formula & space group & case & functional & remark & result \\
\hline
Ba1 Cu2 O2 & I4_1/amd & K_Ba, 1 out of 6 & DFT (PBEsol) & doubtful: it relaxed to a cell whose proportions differ from the given one's by over 8% & substitution energy 2.67 eV \\
Mg1 Zn1 Zr4 & P4/mmm & (110) surface plane, 6.6 Å thin film & DFT (PBEsol) & - & mean nearest-neighbour (NN) spacing 2.887 Å; film thickness (nucleus to nucleus) 4.707 Å; shortest interatomic distance 2.767 Å \\
C1 Cr1 N4 Ti4 & C2/m & V_N× (next to 2 Cr and 4 Ti), periodic cell with 30 atoms & DFT (PBEsol) & not the ground state & average outward displacement of the defect's nearest neighbors 0.093 Å; maximum host-atom displacement Δr_max 0.125 Å \\
As1 Nb2 Ta1 & I-4 & (110) surface plane, 14.5 Å thin film & HSE06 hybrid DFT & - & calculated band gap 0.00 eV \\
Ba2 Nb5 O9 & P4/mmm & Se_O (site 1 of 4), 1 out of 18 & r²SCAN+SOC & - & density of states N(E) averaged over approximately EF ± 0.4 eV 0.245 states/eV per atom \\
Cu1 F6 Li1 Na1 & P312 & (11-20) surface plane, 5.0 Å thin film & r2SCAN meta-GGA & - & E_vac − E_CBM 7.04 eV \\
Mo1 Ta8 & I4/mmm & H_i×, supercell size: 27 atoms, reference: pure elements & r²SCAN+SOC & doubtful: it includes the strain energy of another functional's geometry & energy of formation -0.53 eV \\
Cl2 I1 Na1 & P6_3/mmc & - & HSE06 hybrid DFT & - & calculated minimum vertical band gap 2.582 eV; direction-averaged hole mass mh (harmonic mean) 1.332 mₑ \\
Ca3 N8 Nb3 Ta1 & R-3m & - & DFT (PBEsol) & - & density of states N(E) averaged over approximately EF ± 0.4 eV 0.243 states/eV per atom \\
SrIn2Bi & Pmmn & (100) surface, 9.7 Å film & HSE06 hybrid DFT & - & calculated band gap 0.00 eV \\
N2 S1 Zr3 & P6_3/mmc & N_i×, supercell size: 48 atoms, reference: pure elements & DFT (PBEsol) & - & energy of formation 2.12 eV \\
Ge5 S1 Y8 & I-4 & V_Ge× (site 1 of 2), periodic cell with 28 atoms & DFT (PBEsol) & - & density of states N(E) averaged over approximately EF ± 0.4 eV 0.777 states/eV per atom \\
In2 S2 Se1 Si1 & P-1 & sheet, 1-layer & rVV10 & - & valence band maximum below the vacuum level 5.16 eV \\
Hg4 Pb1 Se5 & Imm2 & (100) surface plane, 4.4 Å thin film & r2SCAN meta-GGA & - & surface energy 0.16 J/m^2 \\
Mo2 Nb2 Si10 Ta1 & Fmmm & (001) surface plane, 11.4 Å thin film & v2-sregTM & - & E_vac − EF 3.84 eV \\
P3 Rh4 Sr1 & P4/mmm & V_Sr×, periodic cell with 32 atoms & HSE06 hybrid DFT & - & density of states N(E) averaged over approximately EF ± 0.4 eV 0.280 states/eV per atom \\
Ba3 O9 Pb1 Sn2 & P-3m1 & V_Sn×, periodic cell with 30 atoms & optB88-vdW & - & calculated maximum gap around the Fermi energy 0.789 eV; calculated gap between the highest occupied and lowest unoccupied levels 0.000 eV \\
Cr3 Fe1 Mn2 O8 & R-3m & Fe_Cr×, periodic cell with 28 atoms & r²SCANh & - & calculated maximum gap around the Fermi energy 1.623 eV; calculated gap between the highest occupied and lowest unoccupied levels 1.623 eV; net spin magnetic moment per cell 10 μB; maximum local spin moment 4.136 μB \\
Al6 Fe1 Mn3 Pt2 & I4mm & - & PET-OMat-S (machine-learned potential) & - & VRH shear modulus G 37.68 GPa; modulus of elasticity (Hill average) 104.2 GPa; maximum zone-centre phonon frequency ω_max of the modelled cell 369.1 cm-1; mixing energy relative to Fe2PtAl3 and Mn2PtAl3 in the P4/mmm structure 6.525 meV per atom; isotropic Poisson ratio (VRH) 0.383; speed of sound (longitudinal, polycrystalline) 4.926 km/s \\
Ru3 Sc4 Si1 & P4/mmm & (110) surface plane, 4.6 Å thin film & r2SCAN meta-GGA & - & E_vac − EF 4.28 eV \\
C2 N5 Zr7 & P-1 & V_Zr× (next to 3 C and 3 N), supercell size: 28 atoms, reference: pure elements & r²SCAN+SOC & doubtful: it includes the strain energy of another functional's geometry & energy of formation 4.95 eV \\
Cr1 F6 Ga1 In1 & C2 & F_i×, periodic cell with 27 atoms & DD-RSH-CAM & - & calculated maximum gap around the Fermi energy 5.886 eV; calculated gap between the highest occupied and lowest unoccupied levels 5.886 eV; net spin magnetic moment per cell 11 μB; maximum local spin moment 3.401 μB \\
As2 Ba1 Mn1 O8 & C2/m & H_i×, supercell size: 36 atoms, reference: pure elements & r²SCAN+rVV10 & not the ground state; doubtful: it includes the strain energy of another functional's geometry & energy of formation -0.40 eV \\
Al1 Cu3 Y2 Zn4 & P-4m2 & - & WC & - & density of states N(E) averaged over approximately EF ± 0.4 eV 0.534 states/eV per atom \\